Calculated properties

We ran r2SCAN on the Si self-interstitial in triclinic CoNi₇Si₈ (No. 2) (remark: with one Ni atom pushed out of its site, with the framework broken) and found that its interstitial silicon binding energy is -2.48 eV.
When interstitial Si in Ti2SiC (P63/mmc) is calculated with r2SCAN (remark: sensitive to the k-mesh, with the framework broken), the interstitial silicon binding energy is -1.23 eV.
We ran r2SCAN on Si at an interstitial site in monoclinic Y₄C₇ (No. 14) (remark: may include the filling of a band) and found that its interstitial silicon binding energy is -2.81 eV.
We ran r2SCAN on interstitial Si in ZrTiN (Pmmn) and found that its interstitial silicon binding energy is -0.40 eV, its excess volume of the cell with one added Si atom over the pristine cell is 19.2 Å³ and its Δμ_tot of the cell upon incorporation of a single Si atom is 0.00 Bohr magnetons.
When interstitial Si in Zr2Al4C5 (R-3m) is calculated with r2SCAN (remark: with the framework broken), the interstitial silicon binding energy is 0.37 eV.
We ran r2SCAN on Si at an interstitial site in tetragonal yttrium tetraboride (No. 127) (remark: with one B atom pushed out of its site, with the framework broken) and found that its interstitial silicon binding energy is -3.52 eV.
When Si at an interstitial site in monoclinic ZrNb₅C₄ (No. 12) is calculated with r2SCAN, the interstitial silicon binding energy is -1.11 eV, the excess volume of the cell with one added Si atom over the pristine cell is 15.7 Å³ and the Δμ_tot of the cell upon incorporation of a single Si atom is 0.00 Bohr magnetons.
When Si at an interstitial site in monoclinic Nb₆C₅ is calculated with r2SCAN, the interstitial silicon binding energy is -3.20 eV, the excess volume of the cell with one added Si atom over the pristine cell is 13.4 Å³ and the Δμ_tot of the cell upon incorporation of a single Si atom is 0.00 Bohr magnetons.
When Si at an interstitial site in tetragonal BaNb₇O₉ (No. 123) is calculated with r2SCAN, the interstitial silicon binding energy is -4.28 eV, the excess volume of the cell with one added Si atom over the pristine cell is 20.3 Å³ and the Δμ_tot of the cell upon incorporation of a single Si atom is 0.00 Bohr magnetons.
We ran r2SCAN on Si at an interstitial site in tetragonal Zr₃Ge (No. 86) and found that its interstitial silicon binding energy is 0.23 eV, its excess volume of the cell with one added Si atom over the pristine cell is 17.8 Å³ and its Δμ_tot of the cell upon incorporation of a single Si atom is 0.00 Bohr magnetons.
We ran r2SCAN on interstitial Si in Hf2TaC3 (Pnma) and found that its interstitial silicon binding energy is -6.04 eV, its excess volume of the cell with one added Si atom over the pristine cell is 17.9 Å³ and its Δμ_tot of the cell upon incorporation of a single Si atom is 0.00 Bohr magnetons.
We ran r2SCAN on Si at an interstitial site in cubic Y₃AlN (No. 221) (remark: with the framework broken) and found that its interstitial silicon binding energy is -0.96 eV.
When Si at an interstitial site in tetragonal Ru₂Ge₃ is calculated with r2SCAN (remark: may include the filling of a band), the interstitial silicon binding energy is -2.83 eV.
When Si at an interstitial site in tetragonal LaMg₆Ga₂ (No. 123) is calculated with r2SCAN, the interstitial silicon binding energy is -1.22 eV, the excess volume of the cell with one added Si atom over the pristine cell is 29.3 Å³ and the Δμ_tot of the cell upon incorporation of a single Si atom is 0.00 Bohr magnetons.
We ran r2SCAN on Si at an interstitial site in rhombohedral ordered Ba₀.₅Sr₀.₅O (No. 166) (remark: may include the filling of a band) and found that its interstitial silicon binding energy is -4.10 eV.
We ran r2SCAN on the Si self-interstitial in cubic MgSi₂₃ (No. 223) and found that its interstitial silicon binding energy is -2.38 eV, its excess volume of the cell with one added Si atom over the pristine cell is -1.7 Å³ and its Δμ_tot of the cell upon incorporation of a single Si atom is 0.00 Bohr magnetons.